formula  case  method  remark  result
aqueous oxidation of the Si-B bond of Si(OH)3-BH3⁻ (a cluster model of boron-doped silicon) by H2O2  one-step oxidation pathway at c_etchant = 1 M, model with 3 additional explicit H₂O  r2SCAN-D4/SMD//B3LYP-D4  this method missed its lab check; B3LYP-D4 and ωB97M-V disagree, so the saddle may be misplaced  Gibbs energy barrier at 25 °C (largest rise from the reactants or any minimum reached first) 71.6 kJ/mol; log10 of the Eyring rate per bond in s⁻¹ (25 °C, 1 mol/L of etchant) 0.2
aqueous Sn(OH)₂F-OSn(OH)₃ + HF + H₃O⁺ reaction (Sn–O cleavage, SnO₂ cluster model)  1 M pre-complexed etchant, +3 explicit H2O, new metal-ligand bond forms first  ωB97M-V/SMD//B3LYP-D4  this method missed its lab check; the metal has fewer neighbors than in many solids, so may react far more easily than its film; the metal may hold too few waters; ωB97M-V's barriers on metals are below measured ones; forms with a further bridge, which can be much lower, were left out  Gibbs energy barrier at 25 °C (largest rise from the reactants or any minimum reached first) 65.6 kJ/mol; log10 of the Eyring rate per bond in s⁻¹ (25 °C, 1 mol/L of preassociated etchant) 1.3
wet-etch step in which aqueous NH₂O⁻ breaks the Si-O bond of the SiO₂ cluster model Si(OSiH₃)₂F-OSiH₃  explicit solvation by 3 further H2O, 1 mol dm⁻³ etchant, by an associative mechanism  ωB97M-V/SMD//B3LYP-D4  this method missed its lab check  Gibbs energy barrier at 25 °C (largest rise from the reactants or any minimum reached first) 60.0 kJ/mol; log10 of the Eyring rate per bond in s⁻¹ (25 °C, 1 mol/L of etchant) 2.3
the aqueous cleavage of the Si-F bond of Si(OH)3-F by H3PO4  3 further explicit waters, etchant at 1 mol/L, associative path  r2SCAN-D4/SMD//B3LYP-D4  this method missed its lab check  Gibbs energy barrier at 25 °C (largest rise from the reactants or any minimum reached first) 57.7 kJ/mol; log10 of the Eyring rate per bond in s⁻¹ (25 °C, 1 mol/L of etchant) 2.7
the aqueous cleavage of the Ge-H bond of GeH(GeH3)F-H (a cluster model of germanium) by OH⁻  3 further explicit waters, etchant at 1 mol/L, an alternative to the lowest path found, associative path  ωB97M-V/C-PCM//B3LYP-D4  this method missed its lab check; rough, as a constrained structure stands in for a saddle; ωB97M-V's barriers for Ge and SiGe are far above those from measured etch rates  Gibbs energy barrier at 25 °C (largest rise from the reactants or any minimum reached first) 104.8 kJ/mol
the aqueous oxidation of the Si-H bond of Si(SiH3)3-H (a cluster model of silicon) by H2O2 with F⁻  3 further explicit waters, etchant at 1 mol/L, its parts already together, multistep oxidation  r2SCAN-D4/SMD//B3LYP-D4  this method missed its lab check  Gibbs energy barrier at 25 °C (largest rise from the reactants or any minimum reached first) 85.1 kJ/mol; log10 of the Eyring rate per bond in s⁻¹ (25 °C, 1 mol/L of preassociated etchant) -2.1
the aqueous cleavage of the Si-N bond of Si(NH2)3-N(SiH3)2 (a cluster model of silicon nitride) by OH⁻  3 further explicit waters, etchant at 1 mol/L, associative path  r2SCAN-D4/SMD//B3LYP-D4  this method missed its lab check; ωB97M-V's Si-N barriers are far below those from measured etch rates  Gibbs energy barrier at 25 °C (largest rise from the reactants or any minimum reached first) 58.4 kJ/mol; log10 of the Eyring rate per bond in s⁻¹ (25 °C, 1 mol/L of etchant) 2.6
wet chemical oxidation of the Ge-Si bond in SiGe (cluster model Ge(SiH₃)(OH)₂-SiH₃) by HO₂⁻ in water  1 further explicit water, etchant at 1 mol/L, an alternative to the lowest path found, multistep oxidation  ωB97M-V/SMD//B3LYP-D4  this method missed its lab check; rough, as a constrained structure stands in for a saddle; with so few waters the separated reactants lie too high, so the etchant seems too reactive; ωB97M-V's barriers for Ge and SiGe are far above those from measured etch rates  Gibbs energy barrier at 25 °C (largest rise from the reactants or any minimum reached first) 38.1 kJ/mol
aqueous cleavage of the Sn-O bond of Sn(CH3)(OH)2-OSn(OH)2CH3 (a cluster model of a tin-oxo resist) by HF2⁻  3 additional explicit water molecules, 1 M etchant, alternative to the lowest pathway found, incoming group binds to the metal first  ωB97M-V/SMD//B3LYP-D4  this method missed its lab check; the metal has fewer neighbors than in many solids, so may react far more easily than its film; the metal may hold too few waters; ωB97M-V's barriers on metals are below measured ones; forms with a further bridge, which can be much lower, were left out  Gibbs energy barrier at 25 °C (largest rise from the reactants or any minimum reached first) 34.5 kJ/mol
water-induced Si–O bond scission in aqueous Si(OH)₂F-OSi(OH)₃ (a molecular model of SiO₂)  +3 explicit H2O, pure H2O, associative, not the lowest path found  ωB97M-V/SMD//B3LYP-D4  this method missed its lab check  Gibbs energy barrier at 25 °C (largest rise from the reactants or any minimum reached first) 56.4 kJ/mol
aqueous cleavage of the B-O bond of [B(OH)F2-OSiH3]⁻ (a cluster model of borosilicate glass) by F⁻  with 3 extra water molecules treated explicitly, 1 mol L⁻¹ etchant, via a dissociative pathway  r2SCAN-D4/SMD//B3LYP-D4  this method missed its lab check; continuum solvation is poor at so high a charge  Gibbs energy barrier at 25 °C (largest rise from the reactants or any minimum reached first) 111.9 kJ/mol; log10 of the Eyring rate per bond in s⁻¹ (25 °C, 1 mol/L of etchant) -6.8
Si–O scission in SiO₂ by F⁻(aq) with NH₄⁺(aq) (cluster model: Si(OSiH₃)₃-OH)  reactants plus 3 explicit H2O, preformed etchant complex conc. 1 M, associative mechanism, alt. to lowest path found  ωB97M-V/C-PCM//B3LYP-D4  this method missed its lab check  Gibbs energy barrier at 25 °C (largest rise from the reactants or any minimum reached first) 68.3 kJ/mol
aqueous cleavage of the Si-Si bond of Si(BH3⁻)(SiH3)(OH)-SiH3 (a cluster model of silicon with boron) by water  +3 explicit H2O, pure H2O, direct, no adduct, not the lowest path found  PBE0-D3(BJ)/SMD//B3LYP-D4  this method missed its lab check  Gibbs energy barrier at 25 °C (largest rise from the reactants or any minimum reached first) 117.8 kJ/mol
silicon–carbon bond cleavage by HF under aqueous conditions for SiC or SiCO modeled as the cluster Si(OH)₃-CH₂SiH₃  no further explicit waters, etchant at 1 mol/L, an alternative to the lowest path found, direct path with no adduct  r2SCAN-D4/SMD//B3LYP-D4  this method missed its lab check  Gibbs energy barrier at 25 °C (largest rise from the reactants or any minimum reached first) 144.1 kJ/mol
reaction of Si(OH)₃-NH₂ (SiN cluster model) with liquid water to break the Si-N bond  1 further explicit water, in pure water, associative path  ωB97M-V/C-PCM//B3LYP-D4  this method missed its lab check; ωB97M-V's Si-N barriers are far below those from measured etch rates  Gibbs energy barrier at 25 °C (largest rise from the reactants or any minimum reached first) 72.3 kJ/mol; log10 of the Eyring rate per bond in s⁻¹ (25 °C, in pure water) 0.1
HCl attack on an InCl₂(H₂O)-AsH₂ cluster representing InAs with In–As bond rupture in aqueous medium  1 M pre-complexed etchant, +3 explicit H2O, new metal-ligand bond forms first  LC-ωPBE-D3(BJ)/SMD//B3LYP-D4  this method missed its lab check; the metal has fewer neighbors than in many solids, so may react far more easily than its film; the metal may hold too few waters; ωB97M-V's barriers on metals are below measured ones  Gibbs energy barrier at 25 °C (largest rise from the reactants or any minimum reached first) 37.4 kJ/mol; log10 of the Eyring rate per bond in s⁻¹ (25 °C, 1 mol/L of preassociated etchant) 6.2
Si-N acid hydrolysis of Si(OSiH₃)₂(NH₂)-NHSiH₃ (SiON cluster model) by H₃O⁺(aq)  explicit solvation by 3 further H2O, 1 mol dm⁻³ etchant, by an associative mechanism  ωB97M-V/SMD//B3LYP-D4  this method missed its lab check; ωB97M-V's Si-N barriers are far below those from measured etch rates  Gibbs energy barrier at 25 °C (largest rise from the reactants or any minimum reached first) 23.7 kJ/mol; log10 of the Eyring rate per bond in s⁻¹ (25 °C, 1 mol/L of etchant) 8.6; log10 of the second-order Eyring rate constant per bond in L mol⁻¹ s⁻¹ (25 °C, dilute limit) 8.6
Mo–O bond cleavage in MoO₂(OH)-OMoO₂OH (MoO₃ cluster model) by HF₂⁻ and NH₄⁺ in aqueous solution  1 M pre-complexed etchant, +3 explicit H2O, new metal-ligand bond forms first  ωB97M-V/C-PCM//B3LYP-D4  this method missed its lab check; the metal has fewer neighbors than in many solids, so may react far more easily than its film; the metal may hold too few waters; ωB97M-V's barriers on metals are below measured ones; forms with a further bridge, which can be much lower, were left out  Gibbs energy barrier at 25 °C (largest rise from the reactants or any minimum reached first) 20.4 kJ/mol; log10 of the Eyring rate per bond in s⁻¹ (25 °C, 1 mol/L of preassociated etchant) 9.2
aqueous cleavage of the Si-Cl bond of Si(OSiH3)3-Cl (a cluster model of SiO2 with leftover Cl) by F⁻  explicit solvation by 3 further H2O, 1 mol dm⁻³ etchant, by an associative mechanism  LC-ωPBE-D3(BJ)/SMD//B3LYP-D4  this method missed its lab check; rough, as its top isn't a saddle  Gibbs energy barrier at 25 °C (largest rise from the reactants or any minimum reached first) 48.2 kJ/mol; log10 of the Eyring rate per bond in s⁻¹ (25 °C, 1 mol/L of etchant) 4.3
HF attack on a Si(CH₃)(OH)₂-NHSiH₃ cluster representing SiCN with Si–N bond rupture in aqueous medium  explicit solvation by 3 further H2O, 1 mol dm⁻³ etchant, by an associative mechanism  ωB97M-V/C-PCM//B3LYP-D4  this method missed its lab check; ωB97M-V's Si-N barriers are far below those from measured etch rates  Gibbs energy barrier at 25 °C (largest rise from the reactants or any minimum reached first) 57.6 kJ/mol; log10 of the Eyring rate per bond in s⁻¹ (25 °C, 1 mol/L of etchant) 2.7
H₃O⁺-assisted hydrolysis of Ga(OH)F(H₂O)–OGa(OH)₂(H₂O) (a cluster mimicking Ga₂O₃) at the Ga–O bond in water  hydrolysis reaction, 3 additional explicit waters, etchant concentration 1 mol/L  ωB97M-V/C-PCM//B3LYP-D4  this method missed its lab check; the metal has fewer neighbors than in many solids, so may react far more easily than its film; the metal may hold too few waters; ωB97M-V's barriers on metals are below measured ones; forms with a further bridge, which can be much lower, were left out  Gibbs energy barrier at 25 °C (largest rise from the reactants or any minimum reached first) 40.7 kJ/mol; log10 of the Eyring rate per bond in s⁻¹ (25 °C, 1 mol/L of etchant) 5.7
the aqueous cleavage of the Si-O bond of Si(CH3)2(OH)-OSiH3 (a cluster model of a low-k organosilicate) by OH⁻  3 further explicit waters, etchant at 1 mol/L, associative path  ωB97M-V/C-PCM//B3LYP-D4  this method missed its lab check  Gibbs energy barrier at 25 °C (largest rise from the reactants or any minimum reached first) 61.5 kJ/mol; log10 of the Eyring rate per bond in s⁻¹ (25 °C, 1 mol/L of etchant) 2.0
wet-etch step in which aqueous HF₂⁻ breaks the Si-Ge bond of the SiGe cluster model SiH₂F-GeH₃  explicit solvation by 3 further H2O, 1 mol dm⁻³ etchant, by an associative mechanism  r2SCAN-D4/SMD//B3LYP-D4  this method missed its lab check; ωB97M-V's barriers for Ge and SiGe are far above those from measured etch rates  Gibbs energy barrier at 25 °C (largest rise from the reactants or any minimum reached first) 45.3 kJ/mol; log10 of the Eyring rate per bond in s⁻¹ (25 °C, 1 mol/L of etchant) 4.9
Si–Ge bond cleavage by aqueous OH⁻ in Si(OSiH₃)₃-GeH₃ (a cluster model of SiGe beneath its native oxide)  explicit solvation by 3 further H2O, 1 mol dm⁻³ etchant, by an associative mechanism  PBE0-D3(BJ)/SMD//B3LYP-D4  this method missed its lab check; ωB97M-V's barriers for Ge and SiGe are far above those from measured etch rates  Gibbs energy barrier at 25 °C (largest rise from the reactants or any minimum reached first) 51.3 kJ/mol; log10 of the Eyring rate per bond in s⁻¹ (25 °C, 1 mol/L of etchant) 3.8
F⁻-induced Si–N bond scission in the SiCN model cluster Si(OH)₃-NHCH₃ in water  3 extra explicit H2O, [etchant] = 1 M, associative alternative to the lowest pathway found  DLPNO-CCSD(T)/CBS//B3LYP-D4 plus ωB97M-V/SMD solvation  this method missed its lab check; ωB97M-V's Si-N barriers are far below those from measured etch rates  Gibbs energy barrier at 25 °C (largest rise from the reactants or any minimum reached first) 57.9 kJ/mol
aqueous cleavage of the Si-O bond of SiF2-O in the ring SiF2O(SiH2O)2 (a cluster model of strained SiO2) by F⁻  explicit solvation by 3 further H2O, 1 mol dm⁻³ etchant, by an associative mechanism  r2SCAN-D4/SMD//B3LYP-D4  this method missed its lab check  Gibbs energy barrier at 25 °C (largest rise from the reactants or any minimum reached first) 26.0 kJ/mol; log10 of the Eyring rate per bond in s⁻¹ (25 °C, 1 mol/L of etchant) 8.2
aqueous silicon–silicon bond oxidation in the Si(OH)₃–SiH₃ cluster model of Si with peracetic acid as the oxidizer  3 more waters included explicitly, 1 mol dm⁻³ etchant, oxidation proceeds stepwise  ωB97M-V/SMD//B3LYP-D4  this method missed its lab check  Gibbs energy barrier at 25 °C (largest rise from the reactants or any minimum reached first) 83.9 kJ/mol; log10 of the Eyring rate per bond in s⁻¹ (25 °C, 1 mol/L of etchant) -1.9; log10 of the second-order Eyring rate constant per bond in L mol⁻¹ s⁻¹ (25 °C, dilute limit) -1.9
the aqueous cleavage of the Ge-O bond of Ge(OH)3-OSi(OH)3 (a cluster model of SiGe's oxide) by HF  3 further explicit waters, etchant at 1 mol/L, associative path  ωB97M-V/SMD//B3LYP-D4  this method missed its lab check  Gibbs energy barrier at 25 °C (largest rise from the reactants or any minimum reached first) 30.1 kJ/mol; log10 of the Eyring rate per bond in s⁻¹ (25 °C, 1 mol/L of etchant) 7.5; log10 of the second-order Eyring rate constant per bond in L mol⁻¹ s⁻¹ (25 °C, dilute limit) 7.5
H₃O⁺-assisted Si–O cleavage by aqueous HF in SiF₃-OGe(OH)₃ (a cluster model of oxidized SiGe)  3 extra explicit H2O, [preassociated etchant] = 1 M, associative mechanism  LC-ωPBE-D3(BJ)/SMD//B3LYP-D4  this method missed its lab check  Gibbs energy barrier at 25 °C (largest rise from the reactants or any minimum reached first) 42.4 kJ/mol; log10 of the Eyring rate per bond in s⁻¹ (25 °C, 1 mol/L of preassociated etchant) 5.4
H₃O⁺-assisted hydrolysis of Si(OSiH₃)₂F–OSiH₃ (a cluster mimicking SiO₂) at the Si–O bond in water  explicit solvation by 3 further H2O, 1 mol dm⁻³ etchant, by an associative mechanism  ωB97M-V/SMD//B3LYP-D4  this method missed its lab check; probably too high, as the hydronium must stay beside the bond  Gibbs energy barrier at 25 °C (largest rise from the reactants or any minimum reached first) 102.7 kJ/mol; log10 of the Eyring rate per bond in s⁻¹ (25 °C, 1 mol/L of etchant) -5.2; log10 of the second-order Eyring rate constant per bond in L mol⁻¹ s⁻¹ (25 °C, dilute limit) -5.2
the aqueous oxidation of the Ge-Ge bond of GeH(GeH3)2-GeH3 (a cluster model of germanium) by HO2⁻  3 further explicit waters, etchant at 1 mol/L, one-step oxidation  ωB97M-V/SMD//B3LYP-D4  this method missed its lab check; ωB97M-V's barriers for Ge and SiGe are far above those from measured etch rates  Gibbs energy barrier at 25 °C (largest rise from the reactants or any minimum reached first) 118.8 kJ/mol; log10 of the Eyring rate per bond in s⁻¹ (25 °C, 1 mol/L of etchant) -8.0; log10 of the second-order Eyring rate constant per bond in L mol⁻¹ s⁻¹ (25 °C, dilute limit) -8.0
the aqueous cleavage of the Si-H bond of Si(GeH3)F2-H (a cluster model of SiGe) by OH⁻  3 further explicit waters, etchant at 1 mol/L, associative path  r2SCAN-D4/SMD//B3LYP-D4  this method missed its lab check; another path, with a much lower barrier, may be taken instead  Gibbs energy barrier at 25 °C (largest rise from the reactants or any minimum reached first) 62.1 kJ/mol; log10 of the Eyring rate per bond in s⁻¹ (25 °C, 1 mol/L of etchant) 1.9